Computed values

* Ag2Ba5O14P2Te(0001) surface (space group R-3m): r2SCAN surface formation energy 0.59 J m⁻²
* AlGeW(010) surface (space group Fdd2): r2SCAN surface formation energy 1.93 J m⁻²
* C5TiW4(01-12) surface (space group R-3m): r2SCAN surface formation energy 3.61 J m⁻²
* BrH2I (space group Pmn21): r2SCAN+rVV10 mass density 3.48 g/cm³, decomposition energy (negative if stable) 9 meV/atom, cohesion energy 2.03 eV/atom
* Ga4Gd12O23 (space group Pm): HSE06 theoretical band gap including spin-orbit coupling 3.60 eV
* BaTa18Mo16As4 (space group P4/mmm): r2SCAN+rVV10 surface energy for the energetically favored orientation and termination 0.86 J m⁻², work function Φ for the most stable facet and termination 2.06 eV
* NbO3Ra(111) surface (space group Pm-3m): r2SCAN+rVV10 electron work function 2.96 eV
* CsIr2La2Si7 (space group Cmcm): PBEsol bulk modulus K 40 GPa
* Bi3GeMoO12V(010) surface (space group Cc): r2SCAN VBM depth below vacuum 7.52 eV
* GeSn2Y(010) surface (space group Cmcm): the study of adsorption in HSE06+D4 (starting from r2SCAN's structures) adsorption energy of oxygen from HSE06 with the D4 dispersion correction 0.74 eV
* Nb4O5(201) surface (space group P42/nmc): RPBE DFT-RPBE adsorption energy E_ads of C 0.23 eV
* Ag24Br8OS7 (space group P-1): r2SCANh net spin moment 0.00 μB/atom
* Rb4Sn2Te7 (space group C2): r2SCAN+rVV10 E_f -0.76 eV/atom
* Fe6CoAu2 (space group Immm): r2SCAN mass density 10.99 g/cm³, decomposition energy (negative if stable) 105 meV/atom, cohesion energy 4.35 eV/atom, density of states at the Fermi level 0.53 per eV per atom
* LuRhO3 (space group Pnma), (100) surface, on: cation: r2SCAN (remark: with the NH3 split) adsorption energy E_ads of NH3 on a surface metal or metalloid cation -1.91 eV
* bismuth scandate (BiScO3) (space group R-3): r2SCAN bulk modulus K 37 GPa